First-principles data

With r²SCAN, we obtain for Sr2YRh4Sn3 [P-4m2] a C_abs/V of a small sphere in water (400–700 nm) of 18 μm²/μm³ and a C_abs/V of a small sphere in water (700–1350 nm) of 6.6 μm²/μm³.